LAK on r²SCAN geometries run on a-InGaZnO₄ at a low density of 5.53 g/cm³, O atom (bonded to 3 Ga; 2.68 Å from the defect) at an O vacancy holding one H (charge -1; as H on metal; the missing O was bonded to 1 In, 1 Ga and 2 Zn; nearest metals Ga at 1.9 Å, Zn at 2.0 Å, In at 2.2 Å, Zn at 2.7 Å and Ga at 3.5 Å) (remark: such values missed their lab check; a learned potential made the glass; it may ionize in a larger cell; metals trap two of the electrons, and in HSE06 such forms are almost never as stable as charge +1) finished: ¹⁷O quadrupole coupling constant (C_Q) = 4.81 MHz